{"formula": "cyclo[CCCCHCHCH](ads) on Ru(10-15)", "xc": "r2SCAN+rVV10//rev-vdW-DF2", "remark": "the same calculation in rev-vdW-DF2 missed its lab check", "formation energy referenced to gas-phase CH4 and H2 [eV]": 6.66}
{"formula": "oxygen interstitial impurity at the Σ75 asymmetric boundary in bcc tungsten ((3 -4 0)/(2 -11 10), 52.2° misorientation)", "case": "site no. 38 of 117 in order of increasing energy from a machine-learning potential, 0.66 solutes per nm²", "xc": "PBEsol", "remark": "not checked against measurements", "segregation energy E_seg, referenced to the lowest-energy site in bulk W (negative means segregation is favorable) [eV]": -2.04}
{"formula": "CH3 coadsorbed with a pre-existing Cp adlayer (2.4 per nm²) on Al/Ni-terminated NiAl(110)", "case": "1.64 nm² surface supercell", "xc": "rev-vdW-DF2", "remark": "this method missed its lab check on clean surfaces; the search may have missed a lower arrangement of the layer; the clean surface's cell may differ in width", "ΔE_ads relative to the clean surface (positive = weaker adsorption) [eV]": 0.11}
{"formula": "F on O's site in amorphous In-Ga-Zn oxide (In:Ga:Zn = 2:1:1)", "case": "at an O site originally bonded to Ga at 1.86 Å, Ga at 1.88 Å, Zn at 2.10 Å, In at 2.14 Å, Fermi level at the conduction band minimum, against ½F2 and ½O2", "xc": "r2SCAN", "remark": "a learned potential made the glass; not checked against measurements; one site in one model", "formation energy in charge state +1 [eV]": -0.35}
{"formula": "a parallel bilayer of SnS2 on H-MoTe2 in AbA CaB stacking", "case": "sites lettered from the bottom, anions in capitals, strained to a common lattice", "xc": "r2SCAN+rVV10", "remark": "not checked against measurements; rough, as the gap is nearly or fully closed", "vacuum-aligned VBM at K (upper-side vacuum) [eV]": -5.151, "wavefunction weight on layer 1 from the bottom at the valence band edge E_v [%]": 100, "wavefunction weight on layer 2 from the bottom at the valence band edge E_v [%]": 0.00, "E_CBM(M) − E_vac (top side) [eV]": -5.105, "layer-resolved CBM weight (layer 1, numbered bottom to top) [%]": 2, "layer-resolved CBM weight (layer 2, numbered bottom to top) [%]": 98}
{"formula": "MoF6 + AlI3 → MoF5I + AlFI2 TS (ligand exchange, gas phase)", "case": "step 2 of the 2-step singlet mechanism", "xc": "ωB97X-V", "Mo–F distance (bond broken in the reaction) [Å]": 3.38, "Mayer bond order of the Mo–F bond broken in the reaction": 0.04, "Al–I distance (bond broken in the reaction) [Å]": 2.85, "Mayer bond order of the Al–I bond broken in the reaction": 0.39, "separation of the molybdenum and iodine atoms between which the reaction forms a bond [Å]": 2.78, "Mayer bond order of the Mo–I bond formed in the reaction": 1.02}
{"formula": "single gas-phase pair of neutral K and Kr atoms", "case": "lowest-energy state found, with respect to the isolated atoms", "xc": "scalar-relativistic LDA", "remark": "not checked against measurements", "energy relative to the separated atoms at R = 1.2 Å [eV]": 66.12, "energy relative to the separated atoms at R = 1.3 Å [eV]": 47.70, "energy relative to the separated atoms at R = 1.4 Å [eV]": 34.96, "energy relative to the separated atoms at R = 1.5 Å [eV]": 25.44, "energy relative to the separated atoms at R = 1.6 Å [eV]": 18.48, "energy relative to the separated atoms at R = 1.8 Å [eV]": 9.597}
{"formula": "monoclinic HfO2", "sg": "P21/c", "case": "Pd on Hf's site, net spin 1 μB at charge -3 and 0 μB at charge -4", "xc": "DD-r2SCAN", "remark": "it has rearranged away from the named sites", "transition level (-4/-3) above E_v [eV]": 5.44, "transition level (-4/-3) below E_c [eV]": 1.14}
{"formula": "amorphous Al2O3 with 7.2 OH per 100 Å² of surface", "case": "reaction W(CO)6 → W(CO)5* + CO, 1.11 nm² slab cell, gas phase at 10 Pa", "xc": "transition-state theory on optB88-vdW//r2SCAN+rVV10", "remark": "r2SCAN+rVV10 missed its lab check on sticking probabilities; includes a surface proton's move; one patch of a glass that a learned potential made; other bonds change too; the slab has a lower form", "log10 of the net rate per site in s⁻¹ at 150 °C, ignoring competing reactions": -6.1, "log10 of the net rate per site in s⁻¹ at 250 °C, ignoring competing reactions": -5.1, "log10 of the net rate per site in s⁻¹ at 350 °C, ignoring competing reactions": -4.3, "log10 of the net rate per site in s⁻¹ at 450 °C, ignoring competing reactions": -3.8}
{"formula": "additional cobalt atom in the amorphous SiO2 matrix", "case": "charge: +1, configurational average over supercells", "xc": "r2SCAN", "remark": "this method missed its lab check; a learned potential made the glass", "activation barrier for moving 10 Å from the ground-state site [eV]": 0.63}
{"formula": "wz-GaN with a cation-site Lu concentration of 33.3%", "case": "σ = 0, single SQS configuration, Ga32Lu16N48", "xc": "LDA", "remark": "the same calculation in HSE06 missed its lab check", "computed E_g (counting any defect levels) [eV]": 2.2}
{"formula": "amorphous indium gallium zinc oxide with an atomic ratio of In:Ga:Zn = 1:3:6", "case": "Ga atom (neighbours O at 1.87, 1.94 and 1.94 Å; H at 1.59 Å; nearest metal Zn at 2.81 Å; 1.59 Å from the defect) at interstitial H (charge -1; as H on metal; nearest metals Ga at 1.6 Å, Ga at 2.3 Å, Zn at 2.6 Å, Zn at 3.1 Å and Zn at 3.3 Å)", "xc": "HSE06 on r2SCAN geometries", "remark": "such values missed their lab check; a learned potential made the glass; usually not the lowest form at this charge", "⁷¹Ga quadrupole coupling constant (C_Q) [MHz]": 22.4, "EFG tensor asymmetry": 0.14}
{"formula": "N on O's site in amorphous Ga-Zn oxide (Ga:Zn = 1:2)", "case": "at an O site originally bonded to Ga at 1.92 Å, Zn at 1.96 Å, Zn at 1.99 Å, Zn at 2.09 Å", "xc": "HISS", "remark": "a learned potential made the glass; not checked against measurements, and a related check on crystals missed; a single hole may be bound too weakly; one site in one model", "defect correlation energy U_eff [eV]": -0.37}
{"formula": "gas-phase reaction Ti(CH2Ph)(NMe2)3 → Ti(NMe2)3 + CH2Ph", "xc": "PBE0-D3(BJ)", "r(Ti-C), leaving ligand, reactant geometry [Å]": 2.139, "summed Wiberg-Mayer bond order to the departing ligand": 0.67, "relaxed stretching force constant of the bond being broken [N/m]": 157, "total Bader charge of the departing ligand in the reactant complex [e]": -0.56, "vertical electronic dissociation energy (unrelaxed fragments) [kJ mol⁻¹]": 305}
{"formula": "amorphous indium gallium zinc oxide with an atomic ratio of In:Ga:Zn = 5:1:6", "case": "O atom (bonded to 2 In and 2 Zn; 3.24 Å from the defect) at an O vacancy holding one H (charge +1; as H on metal; the missing O was bonded to 2 In and 2 Zn; nearest metals Zn at 1.9 Å, In at 2.0 Å, In at 2.2 Å, Zn at 2.4 Å and Zn at 3.0 Å)", "xc": "HSE06 on r2SCAN geometries", "remark": "such values missed their lab check; a learned potential made the glass", "¹⁷O quadrupole coupling constant (C_Q) [MHz]": 3.24}
{"formula": "OH- and NH-terminated β-Si3N4(0001) (6.0 OH/nm², 6.0 NH/nm²)", "case": "reaction O-H* + Ru(EtCp)(NC4H4) → O-Ru(EtCp)* + pyrrole (Ru(EtCp)(NC4H4) = (ethylcyclopentadienyl)(pyrrolyl)ruthenium), 1.50 nm² surface unit cell", "xc": "rev-vdW-DF2//r2SCAN+rVV10", "remark": "r2SCAN+rVV10 missed its lab check on barriers; the slab has a lower form", "surface reaction barrier starting from the adsorbed state [eV]": 1.09, "apparent activation energy relative to the separated reactants [eV]": 0.11}